At the r2SCAN+rVV10 level, H2O adsorbed on a full inhibitor layer of methanesulfonic acid (bound by MeSO3H → CH3SO3* + ½ H2; 5.4 per nm²) on clean (111) facet of Cu (in-plane cell area 1.48 nm²) (remark: this method missed its lab check on layers' densities and losses; includes a rearrangement of the surface) shows an adsorption energy for molecular (undissociated) adsorption, negative if favorable of -0.63 eV.
According to PBEsol ΔSCF on r2SCAN+rVV10 geometries, a Cl atom (bonded to Al, and to Hf of the surface) of intact adsorbed AlMe2Cl on hydroxylated monoclinic HfO2(-111), with 2.3 terminal OH and 2.3 bridging OH per nm² (coverage 0.76 per nm²) (remark: not checked against measurements) has a core-level Cl 2p3/2 binding-energy shift (relative to Cl bonded to Al in gaseous AlMe2Cl) of -1.63 eV.
At the B3LYP-D4/C-PCM level, the fifth transition state in the aqueous cleavage of the Ge-O bond of Ge(OH)3-OSiH3 (a cluster model of SiGe's oxide) by two HF (3 further explicit waters, etchant at 1 mol/L, its parts already together, associative path; at this point: Ge-O breaks) shows a Ge–O_LG distance (LG: leaving group) of 2.767 Å and a magnitude of the imaginary frequency ν‡ of 67 cm^-1.
According to a collision-limit estimate on PBE0-D3(BJ), the gas-phase reaction SeH(SiH3) → SeH + SiH3 (remark: not checked against measurements) has a log10 of the upper-bound first-order rate constant (s⁻¹) in the high-pressure limit at 200 °C of -17.6, a log10 of the upper-bound first-order rate constant (s⁻¹) in the high-pressure limit at 300 °C of -11.6 and a log10 of the upper-bound first-order rate constant (s⁻¹) in the high-pressure limit at 400 °C of -7.4.